Simulation summary

We ran r²SCAN on Mo2As2P [Cm] and found that its volume is 16.8 Å³ per atom.
We ran r²SCAN on CdHgS2 [Fdd2] and found that its volume is 25.8 Å³ per atom.